First-principles data

formula	method	interface energy per unit area [J m⁻²]
NiSb on InGaP2(110)	r2SCAN	0.88
GdSi2 on Si(100), with segregated Zn	r2SCAN	0.70